Within the study of a defect in HSE06 (with r2SCAN+rVV10's lattice and size correction), Hf on Ga's site in AgMg3GaTe5 in P21 is found to have an EC − ED for Hf (HSE06) of 0.33 eV, a defect acceptor ionization energy EA − EV calculated with HSE06 of 1.77 eV and a HSE06 depth of the defect's deepest level from the nearer band edge of 0.33 eV. Within the study of a defect in HSE06 (in r2SCAN+rVV10's lattice), a Hf dopant on an Al site in tetragonal ordered Ga0.2Al0.8As in I-4 is found to have an EC − ED for Hf (HSE06) of 0.47 eV and a HSE06 depth of the defect's deepest level from the nearer band edge of 0.47 eV.